First-principles data

rVV10 run on 3R-MoSe₂ finished: lowest optical-branch frequency at the BZ center (negative for an imaginary mode) = 157.9 cm⁻¹